Calculated properties

bcc elemental iron (Im-3m) by PBE -> net magnetization 2.19 μ_B/atom; vs experiment: saturation moment per atom 2.2 μB (bcc, 0 K)
beta-Fe2PO5, -0.8% [001] uniaxial strain by r2SCAN -> net magnetization 0.00 μ_B/atom